Calculated properties

initially bare RuAl(110), after adsorbing 4.0 Cl per nm², 1.00 nm² cell by r²SCAN+rVV10 (remark: from a provisional projection; r2SCAN+rVV10's magnetism here may be an artefact) -> mean ICOHP of the intact Al–Ru back bonds before modification, for surface Al bonded to 1 Cl of the added atoms -1.89 eV, mean ICOHP per intact Al–Ru back bond in the modified surface, surface Al carrying 1 added Cl -1.72 eV
S-adsorbed Ru(0001) (θ = 5.3 S/nm², initially adsorbate-free surface), 0.76 nm^2 surface supercell by r²SCAN+rVV10 (remark: from a provisional projection) -> avg. ICOHP (Ru–Ru back bonds, intact), before modification, surface Ru binding 1 added S -1.57 eV, ⟨ICOHP⟩ of intact Ru–Ru backbonds, after modification, surface Ru with 1 added S -1.46 eV